transition-state theory on RPBE//r²SCAN+rVV10 run on clean Ge(111)-2×2 with adatoms, reaction NH3(g) → NH2* + H* (dissociative adsorption; NH2 goes to the Ge adatom and H to the Ge rest atom) at an adatom and the nearest rest atom (bare Ge and bare Ge), 1.66 nm² cell (remark: r2SCAN+rVV10 missed its lab check on barriers) finished: log10 of the rate of crossing the barrier in s⁻¹ (from the gas at 1 Torr, per free site, 300 °C) = -5.2, log10 of the rate of crossing the barrier in s⁻¹ (from the gas at 1 Torr, per free site, 400 °C) = -4.1, log10 of the rate of crossing the barrier in s⁻¹ (from the gas at 1 Torr, per free site, 500 °C) = -3.3